Calculated properties

gaseous TiCpCl, name: chloro(cyclopentadienyl)titanium / PBE0-D3(BJ)//ωB97X-D3(BJ) (remark: not checked against measurements; a ground state's spin is unsure) / adiabatic electron affinity 0.63 eV / E(neutral) − E(anion) at the anion's equilibrium geometry 0.68 eV
gaseous BMe2(O2CH), name: (formato)dimethylborane / ωB97M-V//ωB97X-D3(BJ) (remark: not checked against measurements; the ion is at best metastable) / adiabatic electron affinity -0.21 eV / E(neutral) − E(anion) at the anion's equilibrium geometry 1.16 eV
gaseous CdH2, name: cadmium dihydride / B2GP-PLYP-D3(BJ)//ωB97X-D3(BJ) (remark: not checked against measurements; the ion is at best metastable) / adiabatic electron affinity -0.26 eV / E(neutral) − E(anion) at the anion's equilibrium geometry 0.23 eV
gaseous HfEt(NMe2), name: (dimethylamido)(ethyl)hafnium / r²SCAN-D4//ωB97X-D3(BJ) (remark: not checked against measurements; the spin-orbit correction may lower a closed shell slightly too much; more diffuse functions might bind the anion more) / adiabatic electron affinity 0.30 eV
gaseous (CH3)3CCCHC(O)C(CH3)3 / ωB97M-V//ωB97X-D3(BJ) (remark: not checked against measurements) / adiabatic electron affinity 1.54 eV
gaseous BH3(thf), name: trihydrido(tetrahydrofuran)boron / B2GP-PLYP-D3(BJ)//ωB97X-D3(BJ) (remark: not checked against measurements; the ion is at best metastable; a dipole-bound anion wouldn't show in this basis) / adiabatic EA (anion relaxes to weakly associated fragments) -0.56 eV
gaseous As(OEt)3, name: triethoxyarsine / B2GP-PLYP-D3(BJ)//ωB97X-D3(BJ) (remark: not checked against measurements; the ion is at best metastable) / adiabatic electron affinity -0.31 eV / E(neutral) − E(anion) at the anion's equilibrium geometry 1.77 eV
gaseous MoO, name: molybdenum monoxide / PBE0-D3(BJ)//ωB97X-D3(BJ) (remark: not checked against measurements; a ground state's spin is unsure) / adiabatic electron affinity 0.92 eV / E(neutral) − E(anion) at the anion's equilibrium geometry 0.92 eV